Computed values

Calculations on wurtzite-derived ZnSiN2 (under +3.6% shear between [001] and [100]) with MS1 yield a shear stress of 3.599 GPa.
Calculations on InSbF6 (C2/m) (+1.5% shear strain between [100] and [010]) with r²SCAN yield a shear stress of 0.012 GPa.